[PBEsol] ordered In0.625Ga0.375 in Fmmm: ΔH_f = 0.04 eV/atom
[rev-vdW-DF2] Pd5Sn in R32, Au dopant on a Pd site (next to 10 Pd and 2 Sn), 1 out of 20: DOS within ~0.4 eV of E_F = 0.737 states/eV per atom
[PBEsol] Ta2N in P-31m, O dopant on a N site (site 2 of 2), 1 out of 9: ΔE_sub = -0.17 eV
[PBEsol] Ag5Cu2 in C2/m: cell length c = 15.74 Å, ρ = 10.36 g cm⁻³, average nearest-neighbor distance ⟨d_NN⟩ = 2.672 Å, Cu–neighbour distance averaged over the 12 closest atoms = 2.690 Å
[M06] Al6PAs5 in C222, neutral P-on-Al antisite (next to 3 As and 1 P), 48-atom cell: calculated gap between the highest occupied and lowest unoccupied levels = 1.582 eV
[HSE06] Zr2Al3(110) in P4/m, d_slab = 14.0 Å: WF = 3.59 eV
[r2SCAN] BaCoSe2O8 in R-3, N substituting for O (4-fold site), 1 in 24: ΔE_sub = 4.73 eV
[r2SCAN] NiAg2Cu5 in R3m: ΔH_f = 0.14 eV/atom
[PBEsol] Y2Pt2Ga in P4/mbm: volume = 20.5 Å3/atom
[PBEsol] γ-Nb4N3 in I4/mmm, Pb dopant on a Nb site (5-fold site), 1 out of 20: DOS within ~0.4 eV of E_F = 0.417 states/eV per atom
[N12] NbO in Pm-3m, Sc dopant on a Nb site, 1 out of 12: DOS within ~0.4 eV of E_F = 0.342 states/eV per atom
[r2SCAN+SOC] Y3PtIn5(10-10) in P-62m, d_slab = 19.2 Å: DOS within ~0.2 eV of E_F = 0.412 states/eV per atom